We ran PBEsol on HgZnSiSe2S2 [P-4] and found that its hole conductivity effective mass (directional harmonic mean) is 0.580 m_0.

We ran LDA on NiPtF6 [R-3] and found that its hole conductivity effective mass (directional harmonic mean) is 4.601 m_0 and its largest on-site spin moment is 1.536 Bohr magnetons.

We ran r²SCAN on Cd4Mg2S3Se3 [P3m1] and found that its hole conductivity effective mass (directional harmonic mean) is 0.489 m_0.

When CuNbO3 [R-3] is calculated with PBE (remark: doubtful), the hole conductivity effective mass (directional harmonic mean) is 5.000 m_0.

We ran LDA on Pb2HfTiO6 [Pmm2] (remark: doubtful) and found that its hole conductivity effective mass (directional harmonic mean) is 0.544 m_0.

When Hf2SSe3 [P3m1] (+1.2% uniaxial strain along [11-20]) is calculated with PBE+D3(BJ), the hole conductivity effective mass (directional harmonic mean) is 0.250 m_0, the elastic strain energy is 1.188 meV/atom and the σ (uniaxial, tension positive) is 1.387 GPa.

When OsSbSe [P21/c] is calculated with PBEsol (remark: doubtful), the hole conductivity effective mass (directional harmonic mean) is 0.721 m_0.

We ran GLLB-SC on cadmium sulphide [P63mc] and found that its hole conductivity effective mass (directional harmonic mean) is 0.410 m_0. Experiment gives CdS (wurtzite, zincblende) a hole mass of 0.8 m_e (300 K).